Ga/F co-doped SrZrO3 perovskite (1 Ga replacing Zr and 1 F replacing O per 8 f.u.) (most stable configuration found, fully relaxed, P1 symmetry, pseudocubic a ≤ b ≤ c, clamped single-domain values at 0 K) was studied in LDA (remark: the same calculation in r2SCAN+rVV10 missed its lab check; the cell is polar, so this may be a frozen ferroelectric's response), where its minimum eigenvalue of the total (electronic + ionic) dielectric tensor equals 25.7, its intermediate principal component of the diagonalized static dielectric tensor equals 28.0 and its largest principal component of the total (electronic + ionic) static dielectric tensor equals 36.8. a SrZrO3/BaZrO3 superlattice (perovskite structure, (001) orientation) (m = 1, n = 1 alternating cation planes, zero-stress cell, space group P21/m, pseudocubic axes with a ≤ b, one domain, 0 K, fixed strain) was studied in PBEsol (remark: not checked against measurements), where its minimum eigenvalue of the total (electronic + ionic) dielectric tensor equals 36.9, its intermediate principal component of the diagonalized static dielectric tensor equals 43.1 and its largest principal component of the total (electronic + ionic) static dielectric tensor equals 52.3. Within r2SCAN+rVV10 with PBEsol's Born charges and ε∞, rutile TiO2 with 1 S for O in 16 formula units (stress-free, space group Fmm2, the ideal rutile cell's axes a ≤ b, single domain at 0 K and fixed strain) (remark: this method missed its lab check; the rutile cell can't hold a distortion that may lower it; the cell is polar, so this may be a frozen ferroelectric's response; undoped rutile TiO2 comes out much too soft) is found to have a minimum eigenvalue of the total (electronic + ionic) dielectric tensor of 45.0, an intermediate principal component of the diagonalized static dielectric tensor of 361 and a largest principal component of the total (electronic + ionic) static dielectric tensor of 391. Within LDA, BaTiO3 (perovskite, 8 f.u.) with Al-for-Ti substitution (×1) and interstitial H (×1) (most stable configuration found, fully relaxed, P1 symmetry, pseudocubic a ≤ b ≤ c, clamped single-domain values at 0 K) (remark: the same calculation in r2SCAN+rVV10 missed its lab check; the cell is polar, so this may be a frozen ferroelectric's response) is found to have a minimum eigenvalue of the total (electronic + ionic) dielectric tensor of 48.8, an intermediate principal component of the diagonalized static dielectric tensor of 87.0 and a largest principal component of the total (electronic + ionic) static dielectric tensor of 162. perovskite SrHfO3 with 1 In for Hf and 1 Ta for Hf in 8 formula units (lowest arrangement found, stress-free, space group P-1, pseudocubic axes a ≤ b ≤ c, single domain at 0 K and fixed strain) was studied in r2SCAN+rVV10 with PBEsol's Born charges and ε∞ (remark: this method missed its lab check), where its minimum eigenvalue of the total (electronic + ionic) dielectric tensor equals 25.3, its intermediate principal component of the diagonalized static dielectric tensor equals 30.2 and its largest principal component of the total (electronic + ionic) static dielectric tensor equals 31.0. rutile TiO2 with 1 Y for Ti and 1 interstitial Li in 16 formula units (lowest arrangement found, stress-free, space group P1, the ideal rutile cell's axes a ≤ b, single domain at 0 K and fixed strain) was studied in r2SCAN+rVV10 with PBEsol's Born charges and ε∞ (remark: this method missed its lab check; the rutile cell can't hold a distortion that may lower it; undoped rutile TiO2 comes out much too soft), where its minimum eigenvalue of the total (electronic + ionic) dielectric tensor equals 105, its intermediate principal component of the diagonalized static dielectric tensor equals 128 and its largest principal component of the total (electronic + ionic) static dielectric tensor equals 210. a (111) superlattice of perovskite BaTiO3 and BaZrO3 (3 and 1 cation planes in turn, stress-free, space group Cm, pseudocubic axes a ≤ b ≤ c, single domain at 0 K and fixed strain) was studied in r2SCAN+rVV10 with PBEsol's Born charges and ε∞ (remark: this method missed its lab check; functionals give different space groups; the cell is polar, so this may be a frozen ferroelectric's response), where its minimum eigenvalue of the total (electronic + ionic) dielectric tensor equals 48.3, its intermediate principal component of the diagonalized static dielectric tensor equals 92.8 and its largest principal component of the total (electronic + ionic) static dielectric tensor equals 164. Within PBEsol, perovskite BaTiO3 with 4 La for Ba and 4 Sc for Ti in 8 formula units (one quasi-random cell, stress-free, space group Cc, pseudocubic axes a ≤ b ≤ c, single domain at 0 K and fixed strain) (remark: the same calculation in r2SCAN+rVV10 missed its lab check; the cell is polar, so this may be a frozen ferroelectric's response) is found to have a minimum eigenvalue of the total (electronic + ionic) dielectric tensor of 47.1, an intermediate principal component of the diagonalized static dielectric tensor of 51.9 and a largest principal component of the total (electronic + ionic) static dielectric tensor of 60.8. Na/Ta co-doped CaTiO3 perovskite (2 Na replacing Ca and 2 Ta replacing Ti per 8 f.u.) (single SQS cell clamped at its stress-free shape and volume, P1 space group, pseudocubic setting with a ≤ b ≤ c, one domain, T = 0 K) was studied in LDA (remark: the same calculation in r2SCAN+rVV10 missed its lab check; the perovskite cell's tilts and polarity may come from its cation order; the cell is polar, so this may be a frozen ferroelectric's response; r2SCAN+rVV10 overestimates undoped CaTiO3's permittivity), where its minimum eigenvalue of the total (electronic + ionic) dielectric tensor equals 59.4, its intermediate principal component of the diagonalized static dielectric tensor equals 113 and its largest principal component of the total (electronic + ionic) static dielectric tensor equals 161. Zn/La co-doped BaZrO3 perovskite (1 Zn replacing Zr and 2 La replacing Ba per 8 f.u.) (most stable configuration found, fully relaxed, P1 symmetry, pseudocubic a ≤ b ≤ c, clamped single-domain values at 0 K) was studied in r2SCAN+rVV10 with PBEsol's Born charges and ε∞ (remark: this method missed its lab check; the cell is polar, so this may be a frozen ferroelectric's response), where its minimum eigenvalue of the total (electronic + ionic) dielectric tensor equals 38.1, its intermediate principal component of the diagonalized static dielectric tensor equals 39.7 and its largest principal component of the total (electronic + ionic) static dielectric tensor equals 49.5. Within PBEsol, perovskite BaTiO3 with 1 Ga and 1 Ta both substituting for Ti per 8 formula units (clamped single-domain crystal at 0 K, lowest-energy atomic arrangement found, optimized at zero stress, space group Cm, referred to pseudocubic axes a ≤ b ≤ c) (remark: the same calculation in r2SCAN+rVV10 missed its lab check; the cell is polar, so this may be a frozen ferroelectric's response) is found to have a minimum eigenvalue of the total (electronic + ionic) dielectric tensor of 36.2, an intermediate principal component of the diagonalized static dielectric tensor of 70.5 and a largest principal component of the total (electronic + ionic) static dielectric tensor of 78.1. rock-salt MgO with 4 Sc for Mg and 2 Mg vacancies in 16 formula units (lowest arrangement found, stress-free, space group C2/m, pseudocubic axes a ≤ b ≤ c, single domain at 0 K and fixed strain) was studied in r2SCAN+rVV10 with PBEsol's Born charges and ε∞ (remark: this method missed its lab check; r2SCAN+rVV10 misses the rise in permittivity seen in real (Be,Mg)O films), where its minimum eigenvalue of the total (electronic + ionic) dielectric tensor equals 11.7, its intermediate principal component of the diagonalized static dielectric tensor equals 12.3 and its largest principal component of the total (electronic + ionic) static dielectric tensor equals 15.0. Within r2SCAN+rVV10 with PBEsol's Born charges and ε∞, a (111)-oriented rock-salt SrO/BaO superlattice (repeat unit of 3 + 1 cation layers, cell fully relaxed in R-3m, pseudocubic a, b, c from shortest to longest, fixed-cell monodomain response at 0 K) (remark: not checked against measurements) is found to have a minimum eigenvalue of the total (electronic + ionic) dielectric tensor of 21.3, an intermediate principal component of the diagonalized static dielectric tensor of 22.7 and a largest principal component of the total (electronic + ionic) static dielectric tensor of 22.7. perovskite SrZrO3 with 1 Mg for Zr and 2 Nb for Zr in 8 formula units (lowest arrangement found, stress-free, space group P-1, pseudocubic axes a ≤ b ≤ c, single domain at 0 K and fixed strain) was studied in LDA (remark: the same calculation in r2SCAN+rVV10 missed its lab check), where its minimum eigenvalue of the total (electronic + ionic) dielectric tensor equals 34.1, its intermediate principal component of the diagonalized static dielectric tensor equals 37.2 and its largest principal component of the total (electronic + ionic) static dielectric tensor equals 49.0. Within r2SCAN+rVV10 with PBEsol's Born charges and ε∞, Ruddlesden-Popper Sr4Ti3O10 with 2 K for Sr and 2 Ta for Ti in 2 formula units (lowest arrangement found, stress-free, space group C2, the ideal Ruddlesden-Popper cell's axes a ≤ b, single domain at 0 K and fixed strain) (remark: this method missed its lab check; the Ruddlesden-Popper cell can't hold tilts that may lower it; the cell is polar, so this may be a frozen ferroelectric's response) is found to have a minimum eigenvalue of the total (electronic + ionic) dielectric tensor of 19.8, an intermediate principal component of the diagonalized static dielectric tensor of 114 and a largest principal component of the total (electronic + ionic) static dielectric tensor of 115. Within r2SCAN+rVV10 with PBEsol's Born charges and ε∞, perovskite RbNbO3 (stress-free, space group Amm2, pseudocubic axes a ≤ b ≤ c, single domain at 0 K and fixed strain) (remark: this method missed its lab check; the perovskite cell is probably only metastable; a very soft mode makes the permittivity uncertain along one axis; the soft mode is very sensitive to the pseudopotentials; the cell is polar, so this may be a frozen ferroelectric's response; one mode may be slightly unstable) is found to have a minimum eigenvalue of the total (electronic + ionic) dielectric tensor of 12.9, an intermediate principal component of the diagonalized static dielectric tensor of 18.9 and a largest principal component of the total (electronic + ionic) static dielectric tensor of 1200.